## GaBP2 (space group P-4m2), Pmm2 ordering, 67% unlike pairs
PET-OMat-S (machine-learned potential) results
energy relative to the P-4m2 order: 17.52 meV/atom

## ordered GaP0.5As0.5 (space group F-43m)
WC results
remark: doubtful: it includes the strain energy of another functional's geometry
energy relative to the P-4m2 order: 1.458 meV/atom

## InGaSb2 (space group F-43m)
r2SCAN+D4 results
remark: doubtful: it includes the strain energy of another functional's geometry
energy relative to the P-4m2 order: 6.911 meV/atom

## ordered Hg0.5Cd0.5Te (space group Ima2)
PBEsol0 results
remark: doubtful: it includes the strain energy of another functional's geometry
energy relative to the P-4m2 order: -0.356 meV/atom

## ordered Al0.5In0.5Sb (space group R3m)
SevenNet-0 (machine-learned potential) results
energy relative to the P-4m2 order: 3.356 meV/atom

## TiSi3O8 (space group I-42d), ordered variant in I-4
RPBE results
remark: doubtful: it includes the strain energy of another functional's geometry
energy relative to the P-4m2 order: -13.92 meV/atom

## ordered Ga0.5Al0.5P (space group Ima2)
GFN1-xTB (tight binding) results
energy relative to the P-4m2 order: 1.931 meV/atom

## In3AlP4 (space group I-42m)
RPBE results
energy relative to the P-4m2 order: -8.205 meV/atom

## ordered Ga0.5Al0.5Sb (space group F-43m)
PW91 results
remark: doubtful: it includes the strain energy of another functional's geometry
energy relative to the P-4m2 order: -0.738 meV/atom

## Ag2K3Rb3O2 (space group Pmmm)
WC results
remark: doubtful: it includes the strain energy of another functional's geometry
energy relative to the P-4m2 order: -2.077 meV/atom

## Ca6As2Cl3Br3 (space group P4mm)
PBEsol results
energy relative to the P-4m2 order: 0.108 meV/atom
hole mass (harmonic mean over directions): 0.364 m_e

## ordered AlP0.5As0.5 (space group Ima2)
PBE results
remark: doubtful: it includes the strain energy of another functional's geometry
energy relative to the P-4m2 order: 0.883 meV/atom

## ordered CdSe0.5S0.5 (space group F-43m)
revPBE results
remark: doubtful: it includes the strain energy of another functional's geometry
energy relative to the P-4m2 order: 1.571 meV/atom

## ordered HgS0.75Te0.25 (space group P-4m2), ordered variant in Pmm2
PBEsol results
energy relative to the P-4m2 order: 0.000 meV/atom

## Al2PSb (space group R3m)
RPBE results
remark: doubtful: it includes the strain energy of another functional's geometry
energy relative to the P-4m2 order: 13.59 meV/atom

## ordered Zr0.75Hf0.25O2 (space group I-42m)
SevenNet-l3i5 (machine-learned potential) results
energy relative to the P-4m2 order: -1.315 meV/atom

## CdYRbN2 (space group Pm)
PBE results
remark: doubtful: it includes the strain energy of another functional's geometry
energy relative to the P-4m2 order: 60.55 meV/atom

## AlGaAs2 (space group F-43m)
GFN1-xTB (tight binding) results
energy relative to the P-4m2 order: 5.024 meV/atom

## ordered AlSb0.5As0.5 (space group F-43m)
PBE results
remark: doubtful: it includes the strain energy of another functional's geometry
energy relative to the P-4m2 order: 6.174 meV/atom

## ordered MgS0.5Se0.5 (space group R3m)
HSE06 results
remark: doubtful: it includes the strain energy of another functional's geometry
energy relative to the P-4m2 order: 2.314 meV/atom

## Sn2Cs2Cl3Br3 (space group P4mm)
PW91 results
remark: doubtful: it includes the strain energy of another functional's geometry
energy relative to the P-4m2 order: -1.367 meV/atom

## ordered Mg0.5Zn0.5O (space group R3m)
PBE results
energy relative to the P-4m2 order: 1.481 meV/atom

## In2SbAs (space group Ima2)
PET-OMat-S (machine-learned potential) results
energy relative to the P-4m2 order: 1.847 meV/atom

## PbSiGe2 (space group R3m)
r2SCAN results
remark: doubtful: it includes the strain energy of another functional's geometry
energy relative to the P-4m2 order: 20.28 meV/atom